Calculated properties

Within r2SCAN meta-GGA, SrRh2Si2 (space group I4/mmm) is found to have a density of 6.46 g cm⁻³, a cohesive energy per atom of 5.39 eV atom⁻¹ and a N(E$_F$) of 0.264 per eV per atom. tetragonal BaW$_2$P$_2$ (space group I4/mmm) was studied in r2SCAN meta-GGA, where its density equals 9.00 g cm⁻³, its cohesive energy per atom equals 5.55 eV atom⁻¹ and its N(E$_F$) equals 0.43 per eV per atom.